Computed values

optPBE-vdW run on Mg1 Ni2 O3 [No. 15] (remark: not the ground state; doubtful: it includes the strain energy of another functional's geometry) finished: energy relative to the ordered Immm structure = 1.074 meV per atom
DFT (LDA) run on Al3 As1 P2 [No. 12], C2/m ordering (remark: doubtful: it includes the strain energy of another functional's geometry) finished: energy relative to the ordered Immm structure = -0.959 meV per atom
CAM-B3LYP run on Br3 In2 Na1 [No. 71], Imm2 ordering (remark: doubtful: it includes the strain energy of another functional's geometry) finished: energy relative to the ordered Immm structure = 0.081 meV per atom